Simulation summary

Compound	System	Method	Remark	Result
SiCl3(ads) → SiCl2(ads) + Cl(ads) on CoSi2(110) with mixed Co/Si termination	-	r²SCAN+rVV10//rev-vdW-DF2	the same calculation in rev-vdW-DF2 missed its lab check	activation energy from the adsorbed reactant 0.13 eV
CH3CH2CH3(ads) → CH3CH2CH2(ads) + H(ads) on NiSi(111) with mixed Ni/Si termination	-	optB88-vdW//rev-vdW-DF2	the same calculation in rev-vdW-DF2 missed its lab check	activation energy from the adsorbed reactant 1.30 eV; TS energy vs. gas-phase reactant 0.88 eV
Al(CH3)2Cl(ads) → Al(CH3)Cl(ads) + CH3(ads) on θ-CuAl2(001) (Al-terminated, Cu precoverage 21.9 nm⁻²)	in-plane cell area 1.46 nm²	optB88-vdW//rev-vdW-DF2	the same calculation in rev-vdW-DF2 missed its lab check on clean surfaces' barriers; the surface itself rearranges; the layer rearranges into a lower form than its reference; an adsorbed state may be short-lived; it may split as it lands; the layer has a lower arrangement that the search missed; the barrier may be too high, as the path starts above the reactants' lowest state; counts from the reactant's rearranged layer; the top may be too high, as its layer is in a higher form than the reactant's; the layer is metastable	activation energy from the adsorbed reactant 0.86 eV
the reaction cyclo[C(C)CCHCHCH]* → CCHCHCHCC* on Ir(111)	-	r²SCAN+rVV10//rev-vdW-DF2	the same calculation in rev-vdW-DF2 missed its lab check	activation energy from the adsorbed reactant 1.03 eV
the reaction CH3N* → CH2N* + H* on Si-terminated Mo3Si(110)	-	rev-vdW-DF2	this method missed its lab check	activation energy from the adsorbed reactant 0.88 eV
loss of one H atom from adsorbed AlH3Cl to the surface, forming AlH2Cl* and H*, on Al-terminated Al3Ta(110)	-	r²SCAN+rVV10//rev-vdW-DF2	the same calculation in rev-vdW-DF2 missed its lab check	activation energy from the adsorbed reactant 0.22 eV
formation of MoCl* and Cl* from MoCl2* on the Mo/N-terminated β-Mo2N(001) slab	-	RPBE//rev-vdW-DF2	-	activation energy from the adsorbed reactant 0.73 eV
surface reaction SiHCH3_ads → CH3_ads + SiH_ads on TaSi2(10-12), Si termination	-	r²SCAN+rVV10//rev-vdW-DF2	the same calculation in rev-vdW-DF2 missed its lab check; the surface itself rearranges	activation energy from the adsorbed reactant 1.37 eV